According to rev-vdW-DF2, a bilayer of GaSe-type GaInSe2 (Se-Ga-In-Se from the bottom) in AbbA CaaC stacking (sites labeled bottom to top, uppercase for anions and lowercase for cations) (remark: not checked against measurements) has a VBM relative to the vacuum level above of -5.948 eV and a conduction band minimum relative to the top vacuum level of -5.021 eV.
At the r²SCAN+rVV10 level, a bilayer of MoSiGeN4 (N-Ge-N-Mo-N-Si-N from the bottom) on WSi2N4 in AbBcBbA BaAcAaB stacking (sites lettered from the bottom, anions in capitals, strained to a common lattice) (remark: not checked against measurements) shows a Γ-point valence band edge referenced to the upper vacuum level of -4.493 eV, a layer-projected weight of the valence band maximum (VBM) on layer 1 from the bottom of 99 %, a layer-projected weight of the valence band maximum (VBM) on layer 2 from the bottom of 1 %, an E_CBM(K) − E_vac (top side) of -3.688 eV, a layer 1 contribution to the CBM (layers counted from the bottom) of 0.00 % and a layer 2 contribution to the CBM (layers counted from the bottom) of 100 %.
At the HSE06 on r²SCAN+rVV10 geometries level, a bilayer of GaSe-type GaInSe2 (Se-Ga-In-Se from the bottom) on ZrSe2 in AbC AccA stacking (registry given bottom first, anions in caps, strained to a shared lattice constant a) (remark: not checked against measurements) shows a valence band edge vs. the vacuum level above the top surface (at 0.14 of the way along Γ→K) of -6.472 eV, a layer-projected weight of the valence band maximum (VBM) on layer 1 from the bottom of 20 %, a layer-projected weight of the valence band maximum (VBM) on layer 2 from the bottom of 80 %, a CBM at M vs. vacuum (top surface) of -5.244 eV, a layer 1 contribution to the CBM (layers counted from the bottom) of 99 % and a layer 2 contribution to the CBM (layers counted from the bottom) of 1 %.
According to rev-vdW-DF2 with spin-orbit coupling, a bilayer of GaSe-type Ga2SSe (Se-Ga-Ga-S from the bottom) on GaS in AbbA CaaC stacking (registry given bottom first, anions in caps, strained to a shared lattice constant a) (remark: not checked against measurements) has a valence band edge vs. the vacuum level above the top surface (at 0.17 of the way along Γ→K) of -6.159 eV, a layer-projected weight of the valence band maximum (VBM) on layer 1 from the bottom of 37 %, a layer-projected weight of the valence band maximum (VBM) on layer 2 from the bottom of 63 %, a CBM at Γ vs. vacuum (top surface) of -4.441 eV, a layer 1 contribution to the CBM (layers counted from the bottom) of 83 % and a layer 2 contribution to the CBM (layers counted from the bottom) of 17 %.